According to HSE06+D3(BJ), cubic CuZrF6 (Fm-3m, #225) has a net magnetization of 0.1 μB/atom.

At the DFT-PBEsol level, Pt2PdNi3 (P3m1) shows a net magnetization of 0.5 μB/atom.

At the DFT-PBEsol level, Hf3FeCo2 (P-3m1) (+6.75% shear strain between [11-20] and [1-100]) shows a net magnetization of 0.3 μB/atom.

According to hybrid DFT (HSE06), Tl2CrFCl3 (Immm, #71) has a net magnetization of 0.6 μB/atom.

At the DFT-PBEsol level, Mo2Co5Rh (Amm2, #38) (biaxial ε_∥ = +2%, (010) plane) shows a net magnetization of 0.2 μB/atom.

At the DFT (r2SCAN) level, corundum-type V2O3 (R-3c, #167) ([0001], [11-20] shear strain component = +2.25%) shows a net magnetization of 0.8 μB/atom.

According to DFT-PBEsol, Fe2In3 (P-3m1) (+1% biaxial strain in the (0001) plane) has a net magnetization of 0.9 μB/atom.

According to rMS-RPBEl, LiFePb2O6 (I4/m, #87) has a net magnetization of 0.2 μB/atom.

At the DFT-PBEsol level, MnCr2SnSe6 (R3, #146) shows a net magnetization of 0.9 μB/atom.

According to DFT (LDA), Co7Au (Fm-3m) has a net magnetization of 1.4 μB/atom.

At the DFT (r2SCAN) level, RhCo3Ni2Ga6 (I4/mmm, #139) (biaxial ε_∥ = +1.5%, (110) plane) shows a net magnetization of 0.3 μB/atom.

At the SCAN level, Ba2MnO3 (P-3m1) shows a net magnetization of 0.8 μB/atom.

At the SOGGA11 level, ordered FePd6Zn0.5Hg0.5 (I4/mmm, #139) (FM) shows a net magnetization of 0.5 μB/atom.

At the DFT (r2SCAN) level, Ta2CoPt2CuAl2 (P-4m2, #115) shows a net magnetization of 0.2 μB/atom.

According to r2SCAN-L, TiAg (I41/amd, #141) has a net magnetization of 0.8 μB/atom.

At the MS2 level, Li2MnSiSe4 (I-42m) (+2.25% biaxial strain in the (001) plane, other dimensions held) shows a net magnetization of 0.6 μB/atom.